r²SCAN ΔSCF on r²SCAN+rVV10 geometries run on surface-hydroxylated m-ZrO2(-111) (4.5 OH_br/nm²), surface Zr atom (bonded to 6 O; 1.3 Å below the adsorbate-free surface's top heavy atom) beside the adsorbed product of the step O-H* + (O)2Zr(NMe2)2* → (O)3Zr(NMe2)* + HNMe2 (earlier: Zr(NMe2)4 binds at O-H and loses NMe2 as HNMe2, then the grafted group loses NMe2 as HNMe2 to another O-H), coverage 0.75 × 10¹⁴ cm⁻² (remark: its lab check passed, but had no case like this; the product may have lower forms; less sure, as electrons probably drifted into a level that the hole pulls down; less sure for a transition metal in a compound) finished: Zr 3d5/2 CLS relative to the substrate component = 0.29 eV, final-state contribution to the Zr 3d5/2 core-level shift relative to the substrate peak = 0.05 eV